Calculated properties

Crystal & Space group & Functional & Result \\
\hline
Pr3TiSb5 & P63/mcm & r2SCAN+rVV10 & Im ε$_{inter}$ at ħω = 0.5 eV 26; Im ε$_{inter}$ at ħω = 0.75 eV 29; Im ε$_{inter}$ at ħω = 1 eV 20; Im ε$_{inter}$ at ħω = 1.25 eV 18; Im ε$_{inter}$ at ħω = 1.5 eV 23; Im ε$_{inter}$ at ħω = 2 eV 22 \\
Ag$_{2}$Au$_{2}$Sb & P4/mbm & r²SCAN & average Bader volume of Ag 16.7 Å³; average Bader volume of Au 20.8 Å³; average Bader volume of Sb 24.1 Å³ \\